Computed values

compound & system & functional & remark & total energy relative to the wurtzite structure [meV per formula unit] \\
\hline
Li+Ga co-substituted rocksalt ZnO (cation-site fractions: 8.33% Li, 8.33% Ga) & stress-free, one quasi-random Zn40Li4Ga4O48 cell & r²SCAN+rVV10 & this method missed its lab check & 87.5 \\